Calculated properties

At the r2SCAN meta-GGA level, Ba6N2BiAs (Fm-3m) (remark: doubtful: the cell and its end members may not have kept one structure) shows an energy of mixing from Ba3NBi and Ba3NAs in the Pm-3m structure of 5.814 meV/atom.